Computed values

| compound | symmetry | theory | E$_{form}$ [eV per atom] |
|---|---|---|---|
| CsBaCdGaTe4 | C2/c | DFT-HSE06 | -1.02 |